Simulation summary

We ran r2SCAN+rVV10 on a top Ga atom (originally bonded to 5 F) carrying 2 CH3 (the surface has 2 F fewer) on (01-12) GaF3 at the fivefold site (A = 2.01 nm² per surface cell) (remark: a state may be metastable) and found that its Bader charge of the Ga atom is 1.63 e, its total Bader charge of the ligands is -0.54 e, its outward displacement of the Ga atom is 1.33 Å, its length of the Ga atom's shortest bond to the surface is 1.94 Å and its number of the Ga atom's remaining bonds to the surface is 2.